At the DD-PBE0 on HSE06 geometries level, a complex of a substitutional calcium impurity at the aluminum site and a substitutional hafnium impurity at the aluminum site in 2H-AlN (charge +1, spin 1/2, about C1 symmetry, nucleus: Al with 4 N at 1.85 to 1.90 Å, 1.9 Å from the atom with the most spin, the higher in isotropic coupling's size of 2 such) shows a ²⁷Al CQ of 6.56 MHz and a Voronoi atomic spin population ρ of -0.005 electrons.
According to PBEsol on HSE06 geometries, interstitial Ta in alpha-Al2O3 [R-3c] (charge +2, spin 1/2, about Ci symmetry, nucleus: Al with 6 O at 1.82 to 2.02 Å, 3.71 Å from the atom with the most spin, mean of 4 alike) (remark: this charge is never the stable one) has a ²⁷Al CQ of -3.14 MHz and a Voronoi atomic spin population ρ of 0.003 electrons.